According to HSE06 on r²SCAN+rVV10 geometries, an α-In$_{2}$Se$_{3}$-type monolayer of Al$_{2}$Se$_{2}$Te (Se-Al-Te-Al-Se from the bottom) (polar initial geometry, 4-coordinated metal lower and 6-coordinated metal upper, then relaxed) (remark: not checked against measurements; another form is lower than the polar one) has an out-of-plane polarization P_2D (positive upward) of -15.21 pC/m and a step in the planar-averaged electrostatic potential, upper vacuum minus lower of -1.718 V.

According to HSE06 on r²SCAN+rVV10 geometries, an α-In2Se3-type monolayer of GaInSSe2 (Se-Ga-S-In-Se from the bottom) (relaxed from a polar start, fourfold metal below and sixfold above) (remark: not checked against measurements) has an out-of-plane polarization P_2D (positive upward) of -14.01 pC/m and a step in the planar-averaged electrostatic potential, upper vacuum minus lower of -1.582 V.